Simulation summary

| formula | space group | functional | result |
|---|---|---|---|
| SnInBa | Imm2 | DFT (r2SCAN) | states at the Fermi level 0.13 per eV per atom |
| InTe | P4/m | r²SCAN+rVV10 | plasma frequency 2.45 eV; rms Fermi velocity 5.66 ×10⁵ m/s; resistivity times mean free path 49.7 ×10⁻¹⁶ Ω m²; lowest plasma frequency 0.77 eV; highest plasma frequency 4.10 eV; resistivity times mean free path along best axis 18.3 ×10⁻¹⁶ Ω m² |
| PtSc6Ge2Se3 | C2/m | DFT (r2SCAN) | field gradient Vzz (Ge) 2.31 ×10²¹ V/m²; field gradient's asymmetry (Ge) 0.62; quadrupole coupling size (Ge) 10.9 MHz; highest NQR line (Ge) 1.77 MHz |
| RhAlO4 | I4_1md | DFT (r2SCAN) | mean Bader charge (Al) 2.59 e; mean Bader charge (Rh) 1.84 e; mean Bader charge (O) -1.11 e |